First-principles data

1. a-InGaZnO₄ at a low density of 5.53 g/cm³, O atom (bonded to 2 Ga and 1 Zn at 1.83 to 2.01 Å), quenched sample no. 1, free of defects: r2SCAN meta-GGA (remark: such values missed their lab check; a learned potential made the glass) ¹⁷O quadrupole coupling constant (C_Q) 5.34 MHz, EFG tensor asymmetry 0.64